r2SCAN run on CsK2OsO4 (I-4m2), (100) surface, 6.4 Å film finished: surface energy per unit area = 0.33 J/m2
r2SCAN run on Zn3Al (I4/mmm) finished: a-axis lattice constant = 3.893 angstrom, unit-cell parameter c = 7.845 angstrom
PBEsol run on SrHI, S substituting for I in a sheet, 1 in 8 finished: ionization potential (IP) = 6.19 eV
LDA run on SnMoTi (I4/mmm), neutral V_Sn center, 30-atom cell finished: DOS within ~0.4 eV of E_F = 0.822 states/eV per atom